{"compound": "bare Mo(110) slab", "system": "surface Mo atom (bonded to H and 10 Mo, and to C and Pt of the adsorbate; 0.1 Å above the adsorbate-free surface's top heavy atom; one of 2 alike) beside intact adsorbed Pt(MeCp)Me3, coverage 0.89 per nm²", "method": "PBEsol ΔSCF on r2SCAN+rVV10 geometries", "remark": "its lab check passed, but had no case like this; partly dissociated, with a bond stretched by over 18%", "BE(Mo 3d5/2) relative to the Fermi edge with single-line experimental calibration [eV]": 227.87, "molybdenum 3d5/2 core-electron binding energy shift (ΔCEBE) from the same level in the substrate [eV]": -0.03}